DFT results

We ran LAK on r²SCAN geometries on an O atom (bonded to 3 In; 2.87 Å from the defect) at interstitial H (charge -1; as a hydroxyl; nearest metals Zn at 2.3 Å, Ga at 2.3 Å, In at 2.6 Å, In at 2.8 Å and In at 2.8 Å) in InGaZnO4 (amorphous, low density, 4.75 g/cm³) (remark: such values missed their lab check; a learned potential made the glass; it may ionize in a larger cell; metals trap two of the electrons, and in HSE06 such forms are almost never as stable as charge +1; includes a lasting rearrangement of the glass) and found that its quadrupole coupling C_Q of ¹⁷O is 5.43 MHz.
We ran ωB97M-V//ωB97X-D3(BJ) on the gas-phase ion-pair formation e⁻ + TiCl4(PMe3) → TiCl3(PMe3)⁺ + Cl⁻ + e⁻ (remark: not checked against measurements) and found that its thermochemical threshold energy at 0 K is 6.54 eV.
We ran LDA on monolayer α-In2Se3 (tetrahedral side down) sliding over monolayer α-In2Se3 (tetrahedral side up) from the AcBbA BcCaB to the AcBbA CaAbC configuration (+1% in-plane biaxial strain, sites labeled bottom to top, uppercase for anions and lowercase for cations) (remark: the same calculation in r2SCAN+rVV10 missed its lab check; a layer's own planes slip at some shifts, so it may keep its form only by symmetry) and found that its width of a shear domain wall (Frenkel-Kontorova model) is 3.20 nm.
When RhCl(PF3)(a) → RhCl(a) + PF3(a), RhAl(110), Al/Rh termination is calculated with harmonic transition-state theory on rev-vdW-DF2 (remark: this method missed its lab check on barriers), the log10 of the forward rate constant in s⁻¹ (200 °C) is 3.9, the log10 of the forward rate constant in s⁻¹ (300 °C) is 5.4, the log10 of the forward rate constant in s⁻¹ (400 °C) is 6.5 and the log10 of the backward rate constant in s⁻¹ (300 °C, per site at unit coverages) is 7.9.
When a Ga atom (bonded to 5 O at 1.89 to 2.03 Å) in amorphous In-Ga-O with In:Ga = 1:2 (non-defective cell, melt-quench realization 1) is calculated with HSE06 on r²SCAN geometries (remark: such values missed their lab check; a learned potential made the glass), the quadrupole coupling C_Q of ⁷¹Ga is 10.0 MHz.
We ran r²SCAN on a Ga atom (bonded to 5 O; 3.57 Å from the defect) at interstitial H (charge -1; as H on metal; nearest metals Ga at 1.5 Å, Ga at 2.3 Å, Ga at 3.0 Å, Ga at 3.4 Å and Ga at 3.5 Å) in amorphous Ga2O3 (remark: such values missed their lab check; a learned potential made the glass; usually not the lowest form at this charge; includes a lasting rearrangement of the glass) and found that its quadrupole coupling C_Q of ⁷¹Ga is -11.2 MHz and its field-gradient asymmetry η is 0.71.
We ran r²SCAN + Boltzmann transport with a constant mean free path on La2Ni5B4 (No. 12) (relaxed using the r2SCAN functional, b the shortest axis and a the longest) (remark: not checked against measurements) and found that its transverse orbital magnetoresistance Δρ/ρ (averaged over three axes, with field times mean free path at 100 T nm) is 1.2 %, its transverse orbital magnetoresistance Δρ/ρ (averaged over three axes, with field times mean free path at 1000 T nm) is 36 %, its longitudinal orbital magnetoresistance Δρ/ρ (averaged over three axes, with field times mean free path at 100 T nm) is 0.56 % and its longitudinal orbital magnetoresistance Δρ/ρ (averaged over three axes, with field times mean free path at 1000 T nm) is 19 %.
When gas-phase negative ion formation via e⁻ + SiCl2(OH2) → SiCl(OH2) + Cl⁻ is calculated with ωB97M-V//ωB97X-D3(BJ) (remark: not checked against measurements), the thermochemical threshold energy at 0 K is 0.99 eV.
We ran r²SCAN+rVV10 on an Er-for-B substitution in hexagonal BN and found that its distance from the Er atom to its nearest neighbour, N (charge +1) is 2.08 Å, its displacement of the Er atom from the lattice site (charge +1) is 1.25 Å, its distance from the Er atom to its nearest neighbour, N (charge -1) is 2.08 Å and its displacement of the Er atom from the lattice site (charge -1) is 1.08 Å.
We ran ωB97M-V//ωB97X-D3(BJ) on gaseous SnBr3I (name: tribromoiodotin) and found that its change in the cation's energy on relaxing from the neutral's geometry is -0.53 eV and its change in the anion's energy on relaxing from the neutral's geometry is -0.98 eV.
When a Ga atom (bonded to 4 O; 3.69 Å from the defect) at interstitial H (charge +1; as a hydroxyl; nearest metals Ga at 2.4 Å, Zn at 2.4 Å, Ga at 2.6 Å, Ga at 3.1 Å and Ga at 3.2 Å) in amorphous Ga-Zn-O with Ga:Zn = 5:1 is calculated with r²SCAN (remark: not checked against measurements; a learned potential made the glass; without the cell's charged background, about 0.2 eV higher per unit of positive charge; with the core hole its sign may differ), the initial-state Ga 1s binding-energy shift (relative to its element's mean in the defect-free film) is 0.44 eV and the initial-state Ga 1s binding-energy shift (relative to the same atom without the defect) is 0.24 eV.
We ran r²SCAN+rVV10 on rev-vdW-DF2 geometries on an ordered monolayer of the carboxylic acid C12H24O2 (R-COOH → RCOO* + H*, R = undecyl, H* on a surface anion) on unmodified WO3(001) in the monoclinic phase (remark: not checked against measurements; a small difference, which magnifies errors; at one density or more, protons moved, so the layer isn't quite the equation's product) and found that its reaction energy per added molecule (on going from 1.84 to 3.69 per nm², negative if favourable) is -2.4 eV.
When the reaction Hf(NMe2)4 → C8H23HfN4* + H* (by C-H scission; Hf(NMe2)4 = tetrakis(dimethylamido)hafnium) at a full inhibitor layer of butanethiol (bound by BuSH → C4H9S* + ½ H2; 5.6 per nm²), less one molecule per cell, on bare Cu(110) (1.08 nm² cell, gas at 10 Pa) is calculated with transition-state theory on optB88-vdW//r²SCAN+rVV10 (remark: not checked against measurements; a product has no bond to the surface, and might desorb; assumes that the H is carried off; the inhibitors move aside, over an unknown barrier; with estimated vibrations), the log10 of the net rate per site in s⁻¹, ignoring competing reactions (150 °C) is -18.7, the log10 of the net rate per site in s⁻¹, ignoring competing reactions (250 °C) is -16.2 and the log10 of the net rate per site in s⁻¹, ignoring competing reactions (350 °C) is -14.4.
We ran PBE0-D3(BJ) on gaseous GeMe(NMe2)3 and found that its Ge-C distance (centre to ligand) is 1.941 Å, its Ge-N distance (centre to ligand) is 1.837 Å, its intrinsic atomic orbital charge on the central Ge is 1.24 e and its Bader charge on the central Ge is 2.05 e.
When monoclinic β-Ga2O3 (C2/m) with 2.5% of the Ga atoms replaced by Si (9.5×10²⁰ cm⁻³) (uncharged dopants in a regular array, each next to 4 oxygen atoms, r2SCAN lattice as before doping, SOC ignored) is calculated with r²SCAN (remark: the same calculation in HSE06 missed its lab check), the optical effective mass along a (undoped host with as many electrons in rigid bands) is 0.436 m_e, the optical effective mass along b (undoped host with as many electrons in rigid bands) is 0.424 m_e and the optical effective mass normal to a and b (undoped host with as many electrons in rigid bands) is 0.417 m_e.
We ran r²SCAN on an H on metal at interstitial H (charge -1) in amorphous In-Ga-Zn-O (In:Ga:Zn = 1:1:4) (remark: such values missed their lab check, which had only other elements; a learned potential made the glass; some sites include a lasting rearrangement of the glass; most sites probably have a lower form) and found that its size of the quadrupole coupling C_Q of ²H (mean over 16 sites) is 0.060 MHz, its size of the quadrupole coupling C_Q of ²H (lowest of 16 sites) is 0.033 MHz, its size of the quadrupole coupling C_Q of ²H (highest of 16 sites) is 0.084 MHz, its scatter (1σ) of the size of the quadrupole coupling C_Q of ²H (over 16 sites) is 0.015 MHz, its size of the quadrupole coupling C_Q of ²H (mean over the 3 sites where it's bonded to 1 In and 1 Zn) is 0.056 MHz and its size of the quadrupole coupling C_Q of ²H (mean over the 6 sites where it's bonded to 2 Zn) is 0.052 MHz.